| Compound | Case | Method | Remark | Initial-state zinc 1s core-electron binding energy minus its mean value in the film without defects [eV] | Zn 1s binding energy shift without final-state effects, relative to the same atom in the absence of the defect [eV] |
|---|---|---|---|---|---|
| a-InGaZnO4 | Zn atom (bonded to 4 O; 3.24 Å from the defect) at an O vacancy holding two H (charge 0; as two H on metals; the missing O was bonded to 2 In, 1 Ga and 1 Zn; nearest metals Ga at 2.1 Å, In at 2.2 Å, Zn at 2.3 Å, In at 2.5 Å and Zn at 3.2 Å) | r2SCAN meta-GGA | not checked against measurements; a learned potential made the glass; with the core hole its sign may differ | -0.07 | -0.13 |